Computed values

r2SCAN meta-GGA gives LaMo2B6 in Immm a bulk modulus of 236 GPa.
r²SCAN+rVV10 predicts that AuGeTe in Pmn2_1 has a bulk modulus of 38 GPa.
r2SCAN meta-GGA gives Ba2PdPt in P2_1/m a bulk modulus of 39 GPa.
r2SCAN meta-GGA gives ScHfNi in Pnma a bulk modulus of 108 GPa.